DFT-r2SCAN gives Cu<sub>2</sub>FeSn<sub>3</sub>S<sub>8</sub> (space group R-3m) (T = 600 K) a cubic forces at classical thermal displacements percent of harmonic of 27, a four phonon percent of heat carrying phonons scattering of 19 and a tunnelling percent of conductivity of 16.
DFT-r2SCAN gives MgHgS<sub>2</sub> (space group P-4m2) (T = 300 K) a cubic forces at classical thermal displacements percent of harmonic of 24, a four phonon percent of heat carrying phonons scattering of 32 and a tunnelling percent of conductivity of 4.